Crystal & Symmetry & Functional & L* & CIELAB a* & Yellowness (b*) & C*_ab \\
\hline
tetragonal Y4Rh3Cu & P4/mmm, No. 123 & r2SCAN meta-GGA & 72 & 6 & 6 & 9 \\
CaAg4Ga & F-43m & r2SCAN meta-GGA & 89 & -5 & 7 & 8 \\